First-principles data

Task: estimate the DFT (r2SCAN) result for V5Cr5Ge6 (Cm).
Answer: DOS at EF 0.51 per eV per atom

Task: estimate the r²SCAN+U result for Ni₂Rh₃O₈ (C2/m, monoclinic).
Answer: ΔHf -0.98 eV per atom

Q: What does DFT (r2SCAN) give for ordered Zn₇Ga₀.₅Al₀.₅ (P4/mmm, tetragonal)?
A: The wavelength of the dip in reflectivity is 470 nm and the reflectance R(λ_dip) is 72 %.

Q: What does r²SCAN+rVV10 give for Pb₂USe₄ (Pbam, orthorhombic)?
A: The atomic volume is 30.1 Å³ per atom.

Q: What does r²SCAN+U give for CrTa2O5N (P1)?
A: The per-atom electron population of the occupied Cr(3d) states is 4.1, the normalized first moment of the occupied Cr 3d projected density of states about the VBM is -2.42 eV, the per-atom electron population of the occupied Ta(5d) states is 2.3, the normalized first moment of the occupied Ta 5d projected density of states about the VBM is -4.58 eV, the per-atom electron population of the occupied O(2p) states is 4.9 and the normalized first moment of the occupied O 2p projected density of states about the VBM is -3.78 eV.

Q: What does r²SCAN+rVV10 give for RbPaCl₅ (C2/c, monoclinic)?
A: The Pa–Cl nearest-neighbor distance is 2.58 angstrom and the Rb–Cl nearest-neighbor distance is 3.26 angstrom.

Task: estimate the DFT (r2SCAN) result for Bi₂MgZrO₆ (R3, rhombohedral).
Answer: per-atom electron population of the occupied O(2p) states 5.1 and normalized first moment of the occupied O 2p projected density of states about the VBM -2.25 eV

Q: What does DFT (r2SCAN) give for NbV2W (P4/mmm)?
A: The volume-normalised absorption cross-section of a small spherical particle in water over 400–700 nm is 11 μm²/μm³ and the volume-normalised absorption cross-section of a small spherical particle in water over 700–1350 nm is 4.8 μm²/μm³.

Q: What does r²SCAN+rVV10 give for La2AgTe4 (P21/m)?
A: The average Bader volume per Ag atom is 20.9 Å3, the average Bader volume per La atom is 23.5 Å3 and the average Bader volume per Te atom is 37.8 Å3.

Task: estimate the r²SCAN+U+rVV10 result for Rb₃LiCu₂Br₈ (C2/m, monoclinic).
Answer: formation energy relative to the convex hull 61 meV per atom and ρ 3.89 g/cm^3

Q: What does DFT (r2SCAN) give for Sc₃PdPt₂ (P4/mmm, tetragonal)?
A: The volume-normalised absorption cross-section of a small spherical particle in water over 400–700 nm is 33 μm²/μm³ and the volume-normalised absorption cross-section of a small spherical particle in water over 700–1350 nm is 5.5 μm²/μm³.

Q: What does DFT (r2SCAN) give for SrCCl (C2/m, monoclinic)?
A: The electron effective mass me* at 14° from c is 0.69 m₀, the effective electron mass in the b direction is 1.1 m₀ and the effective electron mass at 14° to the a* axis is 1.3 m₀.

Task: estimate the r²SCAN+rVV10 result for NaMn(SCN)3·3H2O (P-3).
Answer: pressure coefficient of the band gap dE_g/dP -111 meV/GPa, theoretical V(dE_g/dV) 2.11 eV, theoretical slope of the minimum direct gap vs. ln(V/V0) 2.10 eV, logarithmic volume derivative of the magnetic moment 0.02 and hydrostatic bulk modulus 18.9 GPa

Q: What does DFT (r2SCAN) give for Na₂Ag₂US₄ (C2/m, monoclinic)?
A: The formation energy relative to the convex hull is 42 meV per atom, the cohesive energy is 3.94 eV per atom, the ρ is 5.17 g/cm^3 and the formation enthalpy with spin-orbit coupling is -1.144 eV per atom.

Q: What does DFT (r2SCAN) give for FrV2S4 (Pnnm)?
A: The per-atom electron population of the occupied V(3d) states is 3.8, the normalized first moment of the occupied V 3d projected density of states about the VBM is -2.39 eV, the per-atom electron population of the occupied S(3p) states is 4.6 and the normalized first moment of the occupied S 3p projected density of states about the VBM is -3.41 eV.

Q: What does DFT (r2SCAN) give for YCoNi (Imma, orthorhombic)?
A: The resistivity–mean free path product along the worst axis is 22.3 ×10⁻¹⁶ Ω m².

Task: estimate the DFT (r2SCAN) result for TlLa(SO4)2 (R-3m).
Answer: energy offset between the first and second valence bands 0.01 eV

Task: estimate the r²SCAN+U+rVV10 result for Rb2NiBr2Cl4 (I4/mmm).
Answer: per-atom electron population of the occupied Rb(4p) states 6.0, normalized first moment of the occupied Rb 4p projected density of states about the VBM -8.92 eV, per-atom electron population of the occupied Ni(3d) states 8.3, normalized first moment of the occupied Ni 3d projected density of states about the VBM -3.71 eV, per-atom electron population of the occupied Br(4p) states 5.4 and normalized first moment of the occupied Br 4p projected density of states about the VBM -1.50 eV

Task: estimate the DFT (r2SCAN) result for NiPdAl (P4/nmm, tetragonal).
Answer: Ni 3d partial density of states at the Fermi level per eV per Ni atom 0.67, Pd 4d partial density of states at the Fermi level per eV per Pd atom 0.18 and Al 3p partial density of states at the Fermi level per eV per Al atom 0.28

Q: What does r²SCAN+rVV10 give for NdTe (Fm-3m)?
A: The DOS at EF is 0.55 per eV per atom.

Q: What does DFT (r2SCAN) give for Ti2S3 (R-3c)?
A: The shear modulus of elasticity is 60.8 GPa, the Young's modulus is 152 GPa, the Poisson's ratio (μ) is 0.25, the ρ is 3.57 g/cm^3, the hydrostatic bulk modulus is 102 GPa and the universal anisotropy index A^U is 0.30.
Experimentally, Ti2S3 (hexagonal) has a density of 3.56 g/cm³.

Task: estimate the r²SCAN+rVV10 result for Ba₃SnN (P6₃/mmc, hexagonal).
Answer: Sn local moment 0.38 Bohr magnetons and N local moment 0.08 Bohr magnetons

Q: What does r²SCAN+U give for Co₂Ti₃V(PO₄)₆ (P1, triclinic)?
A: The Vzz(V) is -6.98 ×10²¹ V/m², the asymmetry parameter η of the V EFG tensor is 0.97, the V quadrupolar coupling constant CQ (absolute value) is 8.78 MHz and the maximum vanadium nuclear quadrupole resonance (NQR) frequency is 1.69 MHz.

Q: What does DFT (r2SCAN) give for SrRhSn₄ (Cmcm, orthorhombic)?
A: The shear modulus of elasticity is 20.6 GPa, the Young's modulus is 55.9 GPa, the Poisson's ratio (μ) is 0.36, the ρ is 7.37 g/cm^3, the hydrostatic bulk modulus is 64.6 GPa and the universal anisotropy index A^U is 1.1.